First-principles data

monoclinic Na₃Fe₅O₉ (sodium iron oxide) in C2/c
functional: HSE
computed E_g: 3.7 eV

monoclinic Gd₅Ru₂O₁₂ (gadolinium ruthenium oxide) in C2/m
functional: r²SCAN
largest local moment: 6.86 μB
saturation magnetisation μ_0M_s: 0.00 T
E(lowest non-FM order) − E(FM): -11 meV per magnetic atom

ScB3O6 in C2, (10-1) surface
functional: r²SCAN
surface formation energy: 0.8 J m-2

monoclinic Cu₂CdGeTe₃S in Cm, (010) slab
functional: r²SCAN
remark: on (010), next to Cu
dissociation barrier of adsorbed CH₄ (r2SCAN): 1.78 eV
dissociative adsorption barrier of gas-phase CH₄ (r2SCAN): 1.646 eV
r2SCAN transition-state energy for CH₄ dissociation: 1.65 eV

IrZn15 in P-6m2, interstitial He
functional: r²SCAN
remark: sensitive to the k-mesh, for that concentration alone, with the framework broken
binding energy of a single interstitial He atom: -2.83 eV

NbVO5 in Pnma
functional: r²SCAN
density: 3.22 g/cc
energy relative to the most stable decomposition products: -36 meV/atom
cohesive energy E_c: 6.33 eV/atom

hexagonal ScNi₃Ge₂ (scandium nickel germanide) in P6₃/mmc
functional: r²SCAN
average volume per atom: 14 Å^3/atom

AgGaTeSe in I212121
functional: HSE
computed minimum vertical gap between the valence and conduction bands: 1.32 eV